Simulation summary

When spinel Ge$_{3}$N$_{4}$ is calculated with PET-OMAD-S (machine-learned potential), the energy relative to the I-43d structure is 1.36 meV/atom.
We ran revPBE on beta-N$_{4}$Si$_{3}$ (space group P6$_{3}$/m, #176) and found that its energy relative to the I-43d structure is -97.06 meV/atom.